r2SCAN on HSE06 geometries gives hydrogen at an interstitial site adjacent to hydrogen at an interstitial site in rutile TiO₂ (charge 0, spin 1, about C1 symmetry, nucleus: O with 3 Ti at 1.89 to 2.04 Å and 1 H at 2.02 Å, 5.73 Å from the atom with the most spin) a ¹⁷O quadrupolar coupling constant CQ of -1.16 MHz and an integrated spin magnetization in the atom's Voronoi volume of 0.010 electrons. r2SCAN on HSE06 geometries predicts that substitutional scandium on the indium site in cubic In₂O₃ (charge +1, spin 1/2, on the In site with 6 O at a mean 2.19 Å, about C1 symmetry, nucleus: O with 3 In at 2.10 to 2.28 Å and 1 Sc at 2.17 Å, 2.67 Å from the atom with the most spin) has a ¹⁷O quadrupolar coupling constant CQ of -3.63 MHz and an integrated spin magnetization in the atom's Voronoi volume of 0.129 electrons. r2SCAN on HSE06 geometries gives substitutional boron on the silicon site adjacent to substitutional phosphorus on the silicon site in quartz (SiO₂) (P3₂21) (charge -1, spin 1/2, about C1 symmetry, nucleus: O with 1 P at 1.61 Å and 1 Si at 1.62 Å, 1.61 Å from the atom with the most spin, the lower in isotropic coupling's size of 2 such) (remark: this charge is never the stable one) a ¹⁷O quadrupolar coupling constant CQ of -7.63 MHz and an integrated spin magnetization in the atom's Voronoi volume of 0.019 electrons. hybrid DFT (HSE06) gives the hafnium vacancy in baddeleyite-type HfO₂ (charge +1, spin 1/2, about C1 symmetry, nucleus: O with 3 Hf at 2.04 to 2.10 Å, 2.82 Å from the atom with the most spin) (remark: a lower, rearranged state exists; the state is in doubt; the sign means little, as η is near 1) a ¹⁷O quadrupolar coupling constant CQ of 0.94 MHz and an EFG asymmetry parameter η of 0.92. r2SCAN on HSE06 geometries gives substitutional nitrogen on the oxygen site in rutile SnO₂ (P4₂/mnm) (charge +1, spin 1, about Cs symmetry, nucleus: O with 3 Sn at 2.07 to 2.08 Å, 2.73 Å from the atom with the most spin, mean of 2 alike) (remark: this charge is never the stable one) a ¹⁷O quadrupolar coupling constant CQ of 5.29 MHz and an integrated spin magnetization in the atom's Voronoi volume of 0.077 electrons. r2SCAN on HSE06 geometries predicts that the zinc vacancy in zincite (ZnO) (charge 0, spin 1, about Cs symmetry, nucleus: O with 4 Zn at 1.96 to 1.98 Å, 3.02 Å from the atom with the most spin, mean of 2 alike) has a ¹⁷O quadrupolar coupling constant CQ of -0.56 MHz and an integrated spin magnetization in the atom's Voronoi volume of 0.037 electrons. r2SCAN on HSE06 geometries gives interstitial N in alpha-Al2O3 (R-3c) (charge +1, spin 1, about C1 symmetry, nucleus: O with 4 Al at 1.85 to 2.00 Å, 2.34 Å from the atom with the most spin) (remark: a lower, rearranged state exists; the ground state is unsure) a ¹⁷O quadrupolar coupling constant CQ of 1.92 MHz and an integrated spin magnetization in the atom's Voronoi volume of 0.049 electrons. r2SCAN on HSE06 geometries gives substitutional aluminum on the gallium site adjacent to the zinc vacancy in InGaZnO₄ (P2/m) (Ga and Zn ordered in rows, charge -1, spin 1/2, about C1 symmetry, nucleus: O with 3 In at 2.09 to 2.10 Å, 3.07 Å from the atom with the most spin) (remark: this charge is never the stable one) a ¹⁷O quadrupolar coupling constant CQ of 2.78 MHz and an integrated spin magnetization in the atom's Voronoi volume of 0.075 electrons. r2SCAN on HSE06 geometries gives substitutional nitrogen on the oxygen site in C-type Y₂O₃ (charge +3, spin 1, about C1 symmetry, nucleus: O with 1 N at 1.26 Å and 3 Y at 2.38 to 2.65 Å, 1.26 Å from the atom with the most spin) (remark: this charge is never the stable one) a ¹⁷O quadrupolar coupling constant CQ of -7.85 MHz and an integrated spin magnetization in the atom's Voronoi volume of 0.523 electrons. r2SCAN on HSE06 geometries gives an oxygen–zirconium divacancy in m-ZrO₂ (charge -3, spin 1/2, on the O site with 3 Zr at a mean 2.09 Å, about C1 symmetry, nucleus: O with 4 Zr at 2.12 to 2.28 Å, 4.93 Å from the atom with the most spin) (remark: the sign means little, as η is near 1) a ¹⁷O quadrupolar coupling constant CQ of -0.78 MHz. hybrid DFT (HSE06) predicts that substitutional gallium on the hafnium site in HfZrO₄ (Pc) (polar orthorhombic phase, Hf and Zr in alternate (001) planes, charge -2, spin 1/2, about C1 symmetry, nucleus: O with 1 Ga at 1.96 Å, 1 Hf at 2.07 Å and 1 Zr at 2.09 Å, 1.96 Å from the atom with the most spin) (remark: this charge is never the stable one; the sign means little, as η is near 1) has a ¹⁷O quadrupolar coupling constant CQ of -2.45 MHz and an EFG asymmetry parameter η of 0.98. r2SCAN on HSE06 geometries gives substitutional nickel on the gallium site in beta-Ga₂O₃ (charge 0, spin 1/2, on the Ga site with 6 O at a mean 2.00 Å, about C1 symmetry, nucleus: O with 2 Ga at 1.85 to 1.96 Å and 1 Ni at 1.91 Å, 1.91 Å from the atom with the most spin) a ¹⁷O quadrupolar coupling constant CQ of 6.64 MHz and an integrated spin magnetization in the atom's Voronoi volume of -0.012 electrons. PBEsol on HSE06 geometries gives substitutional nitrogen on the oxygen site adjacent to hydrogen at an interstitial site in HfSiO₄ (I4₁/amd) (charge -1, spin 1/2, about C1 symmetry, nucleus: O with 1 Si at 1.61 Å and 2 Hf at 2.18 Å, 2.18 Å from the atom with the most spin) (remark: this charge is never the stable one; not a gapped ground state in this method; the sign means little, as η is near 1) a ¹⁷O quadrupolar coupling constant CQ of -2.46 MHz. r2SCAN on HSE06 geometries gives a vacancy of Sr next to interstitial H in tetragonal SrTiO3 (I4/mcm) (charge 0, spin 1/2, about C1 symmetry, nucleus: O with 2 Ti at 1.88 to 1.98 Å and 3 Sr at 2.61 to 2.78 Å, 2.77 Å from the atom with the most spin) (remark: this charge is never the stable one; some of the distortion may be the host's own; the sign means little, as η is near 1) a ¹⁷O quadrupolar coupling constant CQ of -1.03 MHz. r2SCAN on HSE06 geometries gives antisite oxygen on the nitrogen sublattice in sinoite (Si₂N₂O) (charge -2, spin 1/2, about C1 symmetry, nucleus: O with 3 Si at 1.75 to 1.88 Å, part of the defect, 1.78 Å from the atom with the most spin) (remark: this charge is never the stable one) a ¹⁷O quadrupolar coupling constant CQ of -2.03 MHz and an integrated spin magnetization in the atom's Voronoi volume of 0.056 electrons. r2SCAN on HSE06 geometries gives substitutional nitrogen on the oxygen site in hexagonal GeO₂ (charge 0, spin 1/2, about C1 symmetry, nucleus: O with 2 Ge at 1.74 Å, 2.96 Å from the atom with the most spin) a ¹⁷O quadrupolar coupling constant CQ of -7.39 MHz and an integrated spin magnetization in the atom's Voronoi volume of 0.008 electrons.